Calculated properties

α-silver(II) fluoride was studied in PBE+D3, where its density of states within about 0.4 eV of the Fermi level equals 0.542 states/eV per atom.
Within r2SCAN+D3(BJ)+SOC, a Ge atom occupying a Sn lattice site (Ge_Sn) in Ti2CSn MAX phase (under +1.6% of biaxial strain in the (0001) plane (on the ordered crystal's own axes), 1 in 8) is found to have a density of states within about 0.4 eV of the Fermi level of 0.463 states/eV per atom.
A neutral Pt-on-Al antisite in W2PtCuAl8 (P4/mmm) (24-atom cell) was studied in PBEsol, where its density of states within about 0.4 eV of the Fermi level equals 0.339 states/eV per atom.
Within PBE, a Nb atom occupying a Ti lattice site (Nb_Ti) in ordered TiSe0.5S0.5 (Imm2) (1 in 16) (remark: doubtful: the average over energy may be far from the value at the Fermi level itself, and can even change the other way) is found to have a density of states within about 0.4 eV of the Fermi level of 0.378 states/eV per atom.
β-cobalt aluminide was studied in r2SCAN, where its density of states within about 0.4 eV of the Fermi level equals 0.437 states/eV per atom.
Within PBEsol, ZrTaW2Si8 (C222) is found to have a density of states within about 0.4 eV of the Fermi level of 0.340 states/eV per atom.
Within vdW-DF-C09, a W atom occupying a Nb lattice site (W_Nb) in TiNbSi4 (F222) (1 in 6) is found to have a density of states within about 0.4 eV of the Fermi level of 0.290 states/eV per atom.
ScRh3B (R-3m) was studied in r2SCAN, where its density of states within about 0.4 eV of the Fermi level equals 0.494 states/eV per atom.